First-principles data

SrAgBi2 (space group I4/mmm) by r²SCAN+rVV10 -> magnetic moment per atom 0.00 μB per atom
manganese indium oxide MnInO3 (space group P63cm, No. 185) by r²SCAN+U (remark: the magnetic order is undecided) -> magnetic moment per atom 0.27 μB per atom
AcCrAsH (space group P4/nmm, No. 129) by DFT (r2SCAN) -> magnetic moment per atom 0.00 μB per atom
nickel iron titanium oxide Ni12Fe11TiO32 (space group R32, No. 155) by r²SCAN+U (remark: the magnetic order is undecided) -> magnetic moment per atom 0.11 μB per atom
barium gold oxide Ba3Au2O6 (space group Pmmm, No. 47) by r²SCAN+rVV10 -> magnetic moment per atom 0.00 μB per atom
Mg2RuH6 (space group Fm-3m) by r²SCAN+rVV10 -> magnetic moment per atom 0.00 μB per atom
zinc hafnium tantalum oxide Zn2Hf3Ta2O13 (space group P-1, No. 2) by hybrid DFT (HSE06) -> magnetic moment per atom 0.00 μB per atom
Li4Y3Ga4 (space group Immm) by DFT (PBE) -> magnetic moment per atom 0.00 μB per atom
SrOs3Ir3As4 (space group P-6m2) by DFT (PBE) -> magnetic moment per atom 0.00 μB per atom
HfMnRh2 (space group Fm-3m) by DFT (r2SCAN) -> magnetic moment per atom 1.21 μB per atom
LaGdO2Br2 (space group P4mm, No. 99) by r²SCAN+rVV10 -> magnetic moment per atom 0.00 μB per atom
NiPtCl6 (space group R-3) by DFT (PBE) -> magnetic moment per atom 0.00 μB per atom
Ta-Os compound Ta3Os5 (space group I4/mmm, No. 139) by DFT (PBE) -> magnetic moment per atom 0.00 μB per atom
scandium rhenium silicide ScReSi (space group P-62m, No. 189) by DFT (r2SCAN) -> magnetic moment per atom 0.00 μB per atom
barium zirconium oxide BaZrO3 (space group Pnma, No. 62) by DFT (r2SCAN) -> magnetic moment per atom 0.00 μB per atom
Sc-Mn-Al compound Sc2Mn3Al4 (space group I4/mmm, No. 139) by DFT (r2SCAN) -> magnetic moment per atom 0.00 μB per atom
beta-Fe4Se5 by DFT (r2SCAN) -> magnetic moment per atom 0.00 μB per atom
vanadium nickel arsenide VNiAs (space group P-62m, No. 189) by DFT (r2SCAN) -> magnetic moment per atom 0.00 μB per atom
thallium lutetium bromide Tl3Lu2Br9 (space group P-3m1, No. 164) by DFT (PBE) -> magnetic moment per atom 0.00 μB per atom
RbSrTiNbO6 (space group Cm) by DFT (r2SCAN) -> magnetic moment per atom 0.00 μB per atom
lithium magnesium tin telluride Li2Mg3SnTe2 (space group R-3m, No. 166) by DFT (r2SCAN) -> magnetic moment per atom 0.00 μB per atom
potassium barium yttrium fluoride KBaYF6 (space group P-6, No. 174) by hybrid DFT (HSE06) -> magnetic moment per atom 0.00 μB per atom
K-Cd-Pb compound KCd4Pb (space group Cmcm, No. 63) by DFT (r2SCAN) -> magnetic moment per atom 0.00 μB per atom
lithium molybdenum oxide Li4Mo5O10 (space group P-1, No. 2) by DFT (r2SCAN) -> magnetic moment per atom 0.00 μB per atom